RPBE on r2SCAN geometries gives dissolved Fe in Ta2N (P-31m) (rich limits set by the pure elements or spontaneous vacancies, ignoring other compounds) (remark: the same calculation in r2SCAN missed its lab check) an equilibrium activation energy of diffusion by Ta vacancies, from its most stable site (Ta-rich) of 4.97 eV and an equilibrium activation energy of diffusion by Ta vacancies, from its most stable site (N-rich) of 3.80 eV.

r2SCAN molecular dynamics predicts that one impact of a neutral 50 eV Ar atom on amorphous Al₂O₃ with no surface termination (incident along the normal, on a line that passes 0.83 Å from O 1.5 Å below the top and 1.21 Å from Al 1.9 Å below the top, slab at 0 K, depths below the host's highest atom, negative above it) (remark: one trajectory, not a mean; a learned potential made the glass) has a kinetic energy of the slab (at 26.5 fs) of 20.85 eV, a kinetic energy of the slab (at 36.1 fs) of 23.14 eV, a kinetic energy of the slab (at 70.1 fs) of 15.65 eV, a kinetic energy of the slab (at 113.7 fs) of 14.72 eV, a kinetic energy of the slab (at 217.4 fs) of 18.06 eV and a kinetic energy of the slab (at 298.7 fs) of 12.66 eV.

r2SCAN predicts that an excess nitrogen atom in a-Ru₇₀Ta₃₀ (mean over cells) (remark: not checked against measurements; a learned potential made the glass) has a zero-point correction to the activation energy of permeation (from N2 gas) of -0.01 eV.

PBEsol on HSE06 geometries predicts that a complex of As incorporated on the Si sublattice and vanadium incorporated on the Si sublattice in 4H-SiC (4H polytype, charge +1, spin 1/2, on the hexagonal site of Si and the quasi-cubic site of Si, about Cs symmetry, nucleus: V with 4 C at 1.94 to 2.02 Å, part of the defect and with the most spin) (remark: transition-metal guests' couplings missed their lab check; the orbital term is left out, and may be large) has an isotropic ⁵¹V hyperfine coupling a of -59.7 MHz and an axial ⁵¹V hyperfine coupling b (A∥ = a + 2b) of 74.5 MHz.